Simulation summary

TiTaPdAu in P4mm, tetragonal by r2SCAN => electric field gradient (EFG) Vzz at titanium nuclei 1.44 ×10²¹ V/m², titanium electric field gradient (EFG) asymmetry parameter 0.00, Ti quadrupolar coupling magnitude 8.62 MHz, highest-frequency Ti NQR line 1.85 MHz, electric field gradient (EFG) Vzz at tantalum nuclei 11.4 ×10²¹ V/m², tantalum electric field gradient (EFG) asymmetry parameter 0.00
MnFeB2 in Pmn21, orthorhombic by r2SCAN => electric field gradient (EFG) Vzz at manganese nuclei 1.76 ×10²¹ V/m², manganese electric field gradient (EFG) asymmetry parameter 0.52, Mn quadrupolar coupling magnitude 14.1 MHz, highest-frequency Mn NQR line 4.02 MHz, electric field gradient (EFG) Vzz at iron nuclei 1.16 ×10²¹ V/m², iron electric field gradient (EFG) asymmetry parameter 0.75